1. YRuSn2 (001) [Cmcm, no. 63], film 7.4 angstroms in thickness: r²SCAN vacuum work function 4.10 eV